{"formula": "bare W(110)", "case": "HfCl4 adsorbed on a full inhibitor layer of 1,2-ethanedithiol (bound by ethanedithiol → C2H4* + 2 S* + H2; 2.0 per nm²), 1.48 nm² cell", "xc": "rev-vdW-DF2//r²SCAN+rVV10", "remark": "not checked against measurements; the inhibitors move aside, over an unknown barrier", "molecular adsorption energy (negative if bound) [eV]": -0.92}
{"formula": "bare Ru(0001) surface", "case": "bis(2,4-dimethylpentadienyl)ruthenium adsorbed on a full inhibitor layer of aniline (bound by aniline → C6H6N* + ½ H2; 1.9 per nm²), supercell area of 1.57 nm²", "xc": "optB88-vdW//r²SCAN+rVV10", "remark": "not checked against measurements", "molecular adsorption energy (negative if bound) [eV]": -1.17}